Computed values

| crystal | space group | system | method | remark | ¹¹⁵In HFC tensor principal value closest to zero [MHz] | principal ¹¹⁵In hyperfine coupling constant of intermediate magnitude [MHz] | largest-magnitude principal value of the ¹¹⁵In hyperfine tensor [MHz] |
|---|---|---|---|---|---|---|---|
| bixbyite In2O3 | Ia-3 | Al on In's site next to Al on In's site, charge +1, spin 1/2, on the In site with 6 O at a mean 2.18 Å and the In site with 6 O at a mean 2.19 Å, about C1 symmetry, nucleus: In with 6 O at 2.17 to 2.22 Å, 3.88 Å from the atom with the most spin | DFT-HSE06 | the isotropic part lacks core polarization | -45.2 | -50.8 | -51.2 |
| zinc-blende InP | F-43m | C on P's site next to Cd on In's site, charge -1, spin 1/2, about C3v symmetry, nucleus: In with 1 C at 2.23 Å and 3 P at 2.59 to 2.61 Å, 2.23 Å from the atom with the most spin, mean of 3 alike | DFT-HSE06 | the isotropic part lacks core polarization | -172 | -179 | -188 |